compound, space group, system, functional, remark, result
cubic zinc-blende AlN with 25% of the cations substituted by Be and 25% by Sn, -, "zero stress, one Al24Be12Sn12N48 special quasirandom structure (SQS)", r2SCAN+rVV10, not checked against measurements, unit-cell dimension a 4.416 angstrom
cobalt disilicide, "Fm-3m, #225", "random distribution of Al on the Si sublattice, concentration 4% on the silicon sublattice, 2.9 per 100 sites overall", PBEsol, -, typical Al–Al nearest-neighbor distance 4.14 angstrom; typical d_NN(Al→Co) 2.37 angstrom; typical d_NN(Al→Si) 2.65 angstrom; typical Co–Co nearest-neighbor distance 3.72 angstrom; typical d_NN(Co→Si) 2.30 angstrom; typical Si–Si nearest-neighbor distance 2.65 angstrom
NiAl, Pm-3m, "randomly placed Ga atoms on Al sites, 6.1 per 100 lattice sites, or 12% of the Al sites, atoms at rest, averaged over directions", LDA + Kubo-Greenwood on PBEsol geometries, "the extrapolation to zero broadening is over 20% unsure; unreliable and perhaps mostly an artifact, as the method gives even the perfect crystal a sizable resistivity", ρ_0 0.86 micro-ohm cm; concentration-normalised residual resistivity of the defects 0.14 μΩ cm per % of sites
cubic gallium monoarsenide, -, "vacancy–B defect pair (VGa–BGa), charge -2, spin 1/2, about Cs symmetry, nucleus: As with 1 B at 2.16 Å and 3 Ga at 2.49 Å, 3.48 Å from the atom with the most spin", HSE06, the isotropic part lacks core polarization; in a test radical the isotropic part was over 25% off the all-electron value, smallest-magnitude principal value of the ⁷⁵As hyperfine tensor 53.4 MHz; ⁷⁵As principal hyperfine coupling constant of intermediate magnitude 56.3 MHz; largest-magnitude principal value of the ⁷⁵As hyperfine tensor 101 MHz
cristobalite-like germanium(IV) selenide, "I-42d, #122", "Te substituting for Se (TeSe), using elemental reference phases for the atomic chemical potentials", rev-vdW-DF2 with HSE06 band edges, not checked against measurements, defect formation energy at mid-gap 0.47 eV; thermodynamically stable charge state at E_F = E_VBM + E_g/2 0.00 e
"SiHCl3* → SiHCl2* + Cl*, Co/Si-terminated CoSi(100), 3.2 Me-amd nm⁻² precoverage", -, "1.56 nm² cell, Me-amd: N,N'-dimethylacetamidinate", optB88-vdW//rev-vdW-DF2, "the same calculation in rev-vdW-DF2 missed its lab check on clean surfaces' barriers; the layer rearranges into a lower form than its reference; the layer has a lower arrangement that the search missed; the barrier may be too low, as DFT didn't follow the whole path", reverse activation barrier from the separately adsorbed products 1.06 eV
"CH3 adsorbates on η2-CuAl(001) with Al/Cu termination, b < c < a axis convention", -, supercell area of 1.23 nm², rev-vdW-DF2, "the surface itself rearranges; at best metastable in rev-vdW-DF2; may be far too high, as forms that rebuild the surface were set aside", work function for an areal density of 10.6 adsorbates per nm² 4.55 eV; layer-averaged Bader charge of the adsorbates at a surface density of 10.6 nm⁻² -0.62 e
"hydroxylated α-cristobalite SiO2(101) (single silanols, 4.9 OH/nm²)", -, "Si atom (in C5H14OSbSeSi; bonded to 3 C and Se) of the adsorbed product of the step O-Sb(OEt)2* + Se(SiMe3)2 → O-Sb(OEt)(Se(SiMe3))* + SiMe3(OEt) (earlier: Sb(OEt)3 binds at O-H and loses OEt as EtOH), coverage 0.61 × 10¹⁴ cm⁻²", PBEsol ΔSCF on r2SCAN+rVV10 geometries, "not checked against measurements; the product may have lower forms; less sure, as electrons probably drifted into a level that the hole pulls down", core-level Si 2p3/2 binding-energy shift (relative to Si bonded to 3 C and Se in gaseous Se(SiMe3)2) 0.01 eV
tetragonal strontium titanium trioxide, "I4/mcm, #140", "Cd substituting for Ti (CdTi), charge -1, spin 1/2, about C1 symmetry, nucleus: Sr with 11 O at 2.45 to 2.96 Å, 2.81 Å from the atom with the most spin", r2SCAN on HSE06 geometries, this charge is never the stable one; some of the distortion may be the host's own; the isotropic part lacks core polarization, strontium-87 Fermi-contact hyperfine coupling 4.37 MHz; dipolar hyperfine coupling constant T of ⁸⁷Sr (A∥ = a_iso + 2T) -0.15 MHz
amorphous In-Ga-Zn oxide (In:Ga:Zn = 1:2:1), -, "Zn atom (neighbours O at 2.01, 2.04 and 2.13 Å; H at 1.76 Å; nearest metal Ga at 2.69 Å; 1.72 Å from the defect) at an O vacancy holding one H (charge 0; as H on metal; the missing O was bonded to 2 Ga and 1 Zn; nearest metals Zn at 1.7 Å, Ga at 1.9 Å, Ga at 1.9 Å, Ga at 3.1 Å and Zn at 3.3 Å)", LAK on r2SCAN geometries, not checked against measurements; a learned potential made the glass; it may ionize in a larger cell; the isotropic part lacks core polarization; this form is never the stable one in HSE06, isotropic HFCC of ⁶⁷Zn 138 MHz; ⁶⁷Zn hyperfine coupling A_xx (smallest-magnitude principal value) 129 MHz; principal ⁶⁷Zn hyperfine coupling constant of intermediate magnitude 132 MHz; ⁶⁷Zn hyperfine tensor eigenvalue of greatest magnitude 153 MHz
gaseous TeH(SH), -, name: hydrido(sulfanyl)tellurium, G0W0@ωB97X-D3(BJ)//ωB97X-D3(BJ), not checked against measurements, "ionisation energy of occupied level 2, counted from the highest, degenerate levels grouped 9.9 eV; ionisation energy of occupied level 3, counted from the highest, degenerate levels grouped 11.5 eV; ionisation energy of occupied level 4, counted from the highest, degenerate levels grouped 13.0 eV; ionisation energy of occupied level 5, counted from the highest, degenerate levels grouped 14.4 eV; ionisation energy of occupied level 6, counted from the highest, degenerate levels grouped 19.6 eV; ionisation energy of occupied level 7, counted from the highest, degenerate levels grouped 23.2 eV"
Hf on Ru's site in amorphous Ru72B28, -, mean over sites, RPBE on r2SCAN geometries, not checked against measurements; a learned potential made the glass; some hops differ from the host atom's; only 1 site gave a value; sites were chosen for an easy hop of the host's atom, "E_b(solute–V_Ru), neighbouring pair, positive for attraction 0.23 eV"